CaNiGeH in P4/nmm was studied in DFT (r2SCAN), where its magnetic moment equals 0.00 μB/atom.

Within DFT (r2SCAN), Sr2Zn2ZrN4 in R-3m is found to have a calculated bandgap energy of 0.96 eV.

Within G0W0 with the Bethe-Salpeter equation (from r2SCAN), BPO4 in C2221 is found to have a calculated E_g^opt (G0W0+BSE) of 9.71 eV, an energy of the lowest-lying direct excitonic state at the G₀W₀+BSE level of 9.71 eV and a calculated exciton binding energy included in the optical gap of 1.04 eV.

Within DFT (r2SCAN), LiHoSe2 in R-3m is found to have a ΔH_f of -1.96 eV/atom.

Within DFT (r2SCAN), Cs2HfTe2Se in C222_1 is found to have a mass density of 5.03 g/cm3, a formation energy with respect to competing phases of -7 meV atom⁻¹ and a cohesion energy of 3.84 eV/atom.

Within r2SCAN+U, Tl4Ti3F13 in P1 is found to have a maximum local magnetic moment of 0.71 μ_B, a magnetisation μ_0M of 0.10 T and a lowest energy among non-FM spin configurations, referenced to FM of 1 meV per magnetic atom.

Na2Mn(CO3)2 in R-3 was studied in r2SCAN+U, where its magnetic moment equals 0.00 μB/atom.

Within DFT (r2SCAN), Ba3In2O5Cl2 in I4/mmm is found to have a high-frequency dielectric constant ε_∞ (r2SCAN) of 3.86.